DFT results

## GaAs (dopant: Be, doping density: 10^19.6/cm³, growth: 900 °C at anion share 0.53)
HSE (33% exact exchange) defect energies in mass action results
decimal logarithm of the hole number density per cubic centimetre: 19.60
decimal logarithm of the solubility in atoms per cubic centimetre: 20.21
μ − μ_sat: -0.293 eV